Simulation summary

Crystal  Space group  Case  Theory  Work function [eV]
Co3Ga2Ge (cobalt gallium germanide)  Cmmm, No. 65  (1 3 1) slab  r2SCAN meta-GGA  4.7
(1 1 0)-oriented intermetallic Ti2RuCu2 surface  I4/mmm, No. 139  -  DFT-LDA  4.8